WMoSe6 (space group P4/mmm, no. 123) | PET-MAD-S 1.6 (machine-learned potential) | bulk modulus B0 76 GPa
B2NAs (space group P-6m2, no. 187), fixed B2NP cell | LDA | lowest zone-center optical phonon frequency (negative if imaginary) -425.0 cm⁻¹
Hf3Zr4Sn (space group Pmm2), +3% uniaxial strain along [001] | RPBE | N(E) within ~0.2 eV of EF 0.975 states/eV per atom
CoCuSi2 (space group Pmn2_1, no. 31), (100)-plane biaxial strain: -2.25% | GGA-PBE | calculated band gap 0.0 eV